Simulation summary

When Na adatom on a freestanding 2H-WS2 monolayer is calculated with dielectric-dependent range-separated hybrid r²SCAN, the favoured charge state q for EF in the middle of the gap is 1 e, the maximum stable defect charge q_max is 1 e and the lower end of the range of stable charges is 0.00 e.

When the intralayer Se interstitial in freestanding monolayer 2H-WSe2 under 4% biaxial tensile strain is calculated with HSE06, the favoured charge state q for EF in the middle of the gap is 0.00 e, the maximum stable defect charge q_max is 1 e and the lower end of the range of stable charges is 0.00 e.

When Re on Mo's site beside O on S's site in free-standing monolayer 2H-MoS2 is calculated with HSE06, the favoured charge state q for EF in the middle of the gap is 1 e, the maximum stable defect charge q_max is 1 e and the lower end of the range of stable charges is 0.00 e.

We ran HSE06 on Na adatom on free-standing monolayer h-BN (remark: a further charge may be stable) and found that its favoured charge state q for EF in the middle of the gap is 0.00 e, its maximum stable defect charge q_max is 1 e and its lower end of the range of stable charges is 0.00 e.

When Zr vacancy (V_Zr) in an unsupported 1T-ZrS2 monolayer is calculated with r²SCAN+rVV10, the favoured charge state q for EF in the middle of the gap is 0.00 e.

When B substituting for Se in free-standing monolayer InSe is calculated with r²SCAN+rVV10, the favoured charge state q for EF in the middle of the gap is 0.00 e.

When substitutional defect Zn_Sn in an unsupported 1T-SnS2 sheet one monolayer thick is calculated with r²SCAN+rVV10 (remark: a further charge may be stable), the favoured charge state q for EF in the middle of the gap is 0.00 e.

When NH2 at an selenium site in freestanding monolayer 2H-MoSe2 is calculated with rev-vdW-DF2, the favoured charge state q for EF in the middle of the gap is 1 e.